DFT results

isolated H⁰–Rh⁰ atom pair, lowest electronic state found, positive when Rh carries the partial positive charge
functional: scalar-relativistic r2SCAN
dipole moment (0.6 Å apart): 0.67 D
dipole moment (0.7 Å apart): 0.74 D
dipole moment (0.8 Å apart): 0.82 D
dipole moment (0.9 Å apart): 0.94 D
dipole moment (1 Å apart): 1.08 D
dipole moment (1.1 Å apart): 1.24 D

gaseous IrH(Me-amd)(NH2)(CO)2, Me-amd: N,N'-dimethylacetamidinate
functional: ωB97X-D3(BJ)
dipole moment: 2.43 D

gaseous InBr3(SMe2), name: tribromo(dimethyl sulfide)indium
functional: ωB97M-V without VV10//ωB97X-D3(BJ)
dipole moment: 6.03 D

gaseous IrH(SiH3)Cl(CO)2
functional: ωB97X-D3(BJ)
dipole moment: 2.86 D